Simulation summary

HSE06 gives cubic VZn7 (Fm-3m, cubic) a DOS within ~0.2 eV of EF of 0.200 states/eV per atom.
optB88-vdW gives NbPt2Cu (Pmmm) a DOS within ~0.2 eV of EF of 0.556 states/eV per atom and an avg. Fermi velocity vF of 5.226 10⁵ m/s.
HSE06 gives rhombohedral ordered NbAs0.5P0.5 (R3m, rhombohedral) (at the lattice parameters of Hf2AsP) a DOS within ~0.2 eV of EF of 0.732 states/eV per atom and an avg. Fermi velocity vF of 4.926 10⁵ m/s.
HSE06 gives rhombohedral NbAs (R3m, rhombohedral) (at the lattice parameters of ZrAs) a DOS within ~0.2 eV of EF of 0.821 states/eV per atom and an avg. Fermi velocity vF of 3.435 10⁵ m/s.
AM05 predicts that hexagonal WV4C5 (P-6m2, hexagonal) has a DOS within ~0.2 eV of EF of 0.913 states/eV per atom.
HSE06 predicts that tetragonal RhCu2Al (I4/mmm, tetragonal) has a DOS within ~0.2 eV of EF of 0.346 states/eV per atom and an avg. Fermi velocity vF of 8.102 10⁵ m/s.
PBEsol gives Zr2Au3In2 (R-3m) a DOS within ~0.2 eV of EF of 0.653 states/eV per atom, a Voigt–Reuss–Hill shear modulus of 17.13 GPa, a VRH Young's modulus of 48.92 GPa, an elastic constant C11 of 160.7 GPa, an elastic constant C12 of 107.9 GPa and an elastic constant C13 of 91.89 GPa.
HSE06 gives Ca2CuSi (Amm2) (on the lattice of Ca2IrSi) a DOS within ~0.2 eV of EF of 0.487 states/eV per atom and an avg. Fermi velocity vF of 4.437 10⁵ m/s.
optB88-vdW gives In4PN2Sb (P-4m2) a DOS within ~0.2 eV of EF of 0.266 states/eV per atom.
SCAN+rVV10 gives TaP (Pnma) a DOS within ~0.2 eV of EF of 0.338 states/eV per atom.
PBEsol predicts that tetragonal W5Nb3 (P-4m2, tetragonal) (remark: doubtful) has a DOS within ~0.2 eV of EF of 0.816 states/eV per atom.
HISS predicts that orthorhombic ordered W0.5Mo0.5Ge2 (Cmmm, orthorhombic) has a DOS within ~0.2 eV of EF of 0.064 states/eV per atom.
r²SCAN+SOC predicts that hexagonal RhAs (P63/mmc, hexagonal) (at the lattice parameters of RhSb) has a DOS within ~0.2 eV of EF of 0.695 states/eV per atom and an avg. Fermi velocity vF of 5.480 10⁵ m/s.
LDA gives tetragonal Ir2Cu (I4/mmm, tetragonal) a DOS within ~0.2 eV of EF of 0.971 states/eV per atom and an avg. Fermi velocity vF of 3.930 10⁵ m/s.
vdW-DF-C09 gives tetragonal YCuMg5 (P4/mmm, tetragonal) a DOS within ~0.2 eV of EF of 0.648 states/eV per atom.
AM05 predicts that tetragonal RuNi2Si3 (P4/mmm, tetragonal) has a DOS within ~0.2 eV of EF of 0.281 states/eV per atom.
LDA (VWN) predicts that C40 VSi2 has a DOS within ~0.2 eV of EF of 0.581 states/eV per atom.
HSE06 gives cubic BaAg4La (F-43m, cubic) a DOS within ~0.2 eV of EF of 0.680 states/eV per atom.
HISS predicts that tetragonal TiCd2 (P4/nmm, tetragonal) (remark: doubtful) has a DOS within ~0.2 eV of EF of 0.408 states/eV per atom.
r²SCAN+rVV10 predicts that V2Co3 (I4/mmm) has a DOS within ~0.2 eV of EF of 0.832 states/eV per atom, a spin polarization P close to the Fermi level of -7.22 % and a max. atomic spin moment ms of 1.582 μB.
LDA gives Ag8Al (I4/mmm) (-3% biaxial strain in the (110) plane) a DOS within ~0.2 eV of EF of 0.282 states/eV per atom.
SCAN predicts that LaAg2Al3 (P6/mmm) has a DOS within ~0.2 eV of EF of 0.281 states/eV per atom.
PBEsol predicts that SnGe3C2 (Cm) has a DOS within ~0.2 eV of EF of 0.314 states/eV per atom.
OFR2 gives tetragonal LaRuAsO (P4/nmm, tetragonal) a DOS within ~0.2 eV of EF of 0.258 states/eV per atom.